monoclinic HfO2 (P21/c), vacancy of Hf, net spin 0 μB at charge 0 and 1 μB at charge -1 by r2SCAN meta-GGA → configuration coordinate displacement ΔQ for the 0/-1 transition 5.37 amu^½ Å, max. atomic displacement, 0/-1 0.75 Å